Formula & Symmetry & System & Method & Energy relative to the unstrained cell [meV/atom] & Shear stress [GPa] \\
\hline
Sc2InAlN4 & P2/m & +1.8% shear strain between [100] and [010] & SevenNet-l3i5 (machine-learned potential) & 1.061 & 1.681 \\